1. TaMoGe2Si2 in Cm: DFT (PBEsol) formation energy -0.39 eV/atom